According to DFT (PBEsol), Ti$_{2}$FeS$_{4}$ (F-43m, No. 216) ((111)-plane biaxial strain: +1.5%) has a N(E) within ~0.4 eV of E$_{F}$ of 0.900 states/eV per atom, a largest local magnetic moment (spin contribution) of 2.495 Bohr magnetons, an E$_{strained}$ − E$_{unstrained}$ of 3.304 meV per atom and a mean biaxial stress (tension positive) of 2.275 GPa.